Calculated properties

crystal  symmetry  theory  shear modulus G [GPa]  elastic modulus [GPa]
rhombohedral ScBe$_{6}$C$_{4}$  R-3m, #166  r²SCAN  186  424
monoclinic LiAlSi$_{2}$N$_{4}$  Pc, #7  r²SCAN  132  322
GaAlP2  Pmc21  r²SCAN  53  133
ScGeAsO6  P312  r²SCAN  110  278
Mn3Pt  P63/mmc  r²SCAN  66  167
cubic Ba$_{4}$MnNb$_{3}$O$_{12}$  Im-3m, #229  r²SCAN  86  218
orthorhombic Zn$_{2}$InAsSe$_{2}$  Imm2, #44  r²SCAN+rVV10  28  74
orthorhombic AgMg$_{2}$InS$_{4}$  Cmmm, #65  r²SCAN  41  105